{"compound": "the reaction HI* + O* → OH* + I* on Al-terminated NiAl(100)", "method": "harmonic transition-state theory on optB88-vdW//rev-vdW-DF2", "remark": "the same calculation in rev-vdW-DF2 missed its lab check on barriers; probably too high; no saddle, as the path falls straight to the products", "log10 of the reverse rate constant in s⁻¹ at 300 °C, per site at unit coverages": -1.5}
{"compound": "bond cleavage in H2O* to yield OH* and H* on Ir(211) with an acetylacetonate adlayer of 1.6 ligands nm⁻²", "system": "1.82 nm² cell, acac: acetylacetonate", "method": "harmonic transition-state theory on optB88-vdW//rev-vdW-DF2", "remark": "the same calculation in rev-vdW-DF2 missed its lab check on clean surfaces' barriers; the layer has a lower arrangement that the search missed; counts from the reactant's rearranged layer; the top may be too high, as its layer is in a higher form than the reactant's; the search may have missed a lower arrangement of the layer", "log10 of the reverse rate constant in s⁻¹ at 300 °C, per site at unit coverages": 2.3}
{"compound": "HCOOH* → HCO* + OH* on the Ru(10-15) surface with 1.8 PhEt nm⁻² preadsorbed", "system": "1.69 nm² cell, PhEt: ethylbenzene", "method": "harmonic transition-state theory on rev-vdW-DF2", "remark": "this method missed its lab check on clean surfaces' barriers", "log10 of the reverse rate constant in s⁻¹ at 300 °C, per site at unit coverages": 2.9}
{"compound": "the reaction Ru(CH2C(CH)CH2)(CO)3* → Ru(CO)3* + CH2C(CH)CH2* on Al/Ru-terminated RuAl(110)", "method": "harmonic transition-state theory on optB88-vdW//rev-vdW-DF2", "remark": "the same calculation in rev-vdW-DF2 missed its lab check on barriers; the barrier may be far too high, as the path may not begin at the reactant's lowest pose", "log10 of the reverse rate constant in s⁻¹ at 300 °C, per site at unit coverages": 9.6}
{"compound": "reaction Si2H6* → 2 SiH3* on Ni/Si-terminated NiSi(111) precovered with 1.3 iPr-amd per nm²", "system": "1.54 nm² cell, iPr-amd: N,N'-diisopropylacetamidinate", "method": "harmonic transition-state theory on r2SCAN+rVV10//rev-vdW-DF2", "remark": "the same calculation in rev-vdW-DF2 missed its lab check on clean surfaces' barriers", "log10 of the reverse rate constant in s⁻¹ at 300 °C, per site at unit coverages": -3.3}